Formula	Case	Theory	net adsorbate charge (Bader partitioning of the electron density) [e]	ΔΦ_ads [eV]	Wavenumber of the stiffest harmonic adsorbate mode [cm-1]
SiH3SiH2 adsorbed on Ir(111) with an F precoverage of 13.6 nm⁻²	1.03 nm² surface supercell	rev-vdW-DF2	1.04	-1.25	2215